Simulation summary

Calculations on a surface In atom (bonded to 5 O; 1.4 Å below the adsorbate-free surface's top heavy atom) beside reacted HCl (split into Cl (on In) and H (on O)) on surface-hydroxylated bixbyite-structured In₂O₃(111) bearing 3.4 bridge-bonded OH per nm² (coverage 0.56 per nm²) with HSE06 ΔSCF on r2SCAN+rVV10 geometries (remark: its lab check passed, but had no case like this; other products may be lower) yield a core-level In 3d5/2 binding-energy shift (relative to the substrate's own line) of 0.36 eV.